We ran GGA-PBEsol on randomly placed F atoms on Al sites in Al [Fm-3m] (5.8 per 100 lattice sites) (remark: many defects may have changed form on relaxing) and found that its rms displacement u_rms of atoms from their lattice sites is 0.39 Å and its largest principal strain against the perfect crystal at equal volume, in any cell, uncertain by up to 2 points is 1.1 %.
We ran GGA-PBEsol on randomly placed W atoms on Al sites in Al3Sc [Pm-3m] (5.8 per 100 lattice sites, or 8% of the Al sites) and found that its rms displacement u_rms of atoms from their lattice sites is 0.07 Å and its largest principal strain against the perfect crystal at equal volume, in any cell, uncertain by up to 2 points is 0.3 %.